(0001) surface of β-Si₃N₄ with NH₂ and NH coverages of 6.0 and 6.0 nm⁻², Si atom (in Cl2Si; bonded to 2 Cl, and to 2 N of the surface) of the adsorbed product of the step N-H* + N-SiCl3* → (N)2SiCl2* + HCl (earlier: SiCl4 binds at N-H and loses Cl as HCl), coverage 0.67 × 10¹⁴ cm⁻² | PBEsol ΔSCF on r²SCAN+rVV10 geometries (remark: its lab check passed, but had no case like this; the product may have lower forms) | core-level Si 2p3/2 binding energy (from the vacuum level of the adsorbate-free surface, calibrated to one measured line) 106.22 eV | core-level Si 2p3/2 binding-energy shift (relative to the substrate's own line) 1.67 eV
SiMe3Cl adsorbed on Si(100)-(2×1), with one F on each dimer atom, associative (non-dissociative) adsorption at 0.85 nm⁻² | ωB97M-V//r²SCAN+rVV10 (remark: not checked against measurements) | adsorption energy (negative if bound) -0.60 eV
clean (0001) surface of ruthenium, HfCl4 adsorbed on a full inhibitor layer of ethanol (bound by EtOH → C2H5O* + ½ H2; 5.7 per nm²), surface cell area 1.57 nm² | optB88-vdW//r²SCAN+rVV10 (remark: not checked against measurements; it binds more strongly between the inhibitors) | molecular adsorption energy (negative if bound) -0.32 eV
low-density a-InGaZnO₄ (ρ = 5.24 g/cm³), O atom (bonded to 2 In and 1 Ga at 1.83 to 2.15 Å), quenched structure 1, no defects | DFT (r2SCAN) (remark: such values missed their lab check; a learned potential made the glass) | quadrupole coupling C_Q of ¹⁷O 5.05 MHz | field-gradient asymmetry η 0.29
the gas-phase dissociation IrCp(CO)(CNMe)⁺ → Ir(CO)(CNMe) + Cp⁺, CNMe: methyl isocyanide | ωB97M-V//ωB97X-D3(BJ) (remark: not checked against measurements) | dissociation energy at 0 K 5.62 eV
amorphous SiO2 with 4.1 OH per nm², isopropoxodimethylaluminium adsorbed on a full inhibitor layer of (dimethylamino)trimethylsilane (bound by SiMe3(NMe2) + H* → SiC3H9* + C2H7N; 2.8 per nm²), less one molecule per cell,, 1.45 nm² cell, gas at 10 Pa | transition-state theory on ωB97M-V//r²SCAN+rVV10 (remark: not checked against measurements; one patch of a glass that a learned potential made; the slab has a lower form; with estimated vibrations) | log10 of the equilibrium fractional coverage by the intact molecule, ignoring reactions (250 °C) -4.8
OH⁻-induced splitting of the Si–N bond of the water-solvated silicon nitride cluster Si(NHSiH₃)₂(NH₂)-NHSiH₃, 3 added explicit waters, c(etchant) = 1 mol/L, along the associative path | r²SCAN-D4/SMD//B3LYP-D4 (remark: this method missed its lab check; the change with temperature is unreliable; ωB97M-V's Si-N barriers are far below those from measured etch rates) | log10 of the Eyring rate per bond in s⁻¹ (80 °C, 1 mol/L of etchant) 3.7
dissociative electron capture by BeF to give Be + F⁻ in the gas phase | B2GP-PLYP-D3(BJ)//ωB97X-D3(BJ) (remark: not checked against measurements) | thermochemical threshold energy at 0 K 2.52 eV